First-principles data

## orthorhombic ZrGe2 (Fddd)
r2SCAN results
softest optical mode frequency at q = 0 (negative if unstable): 99.21 1/cm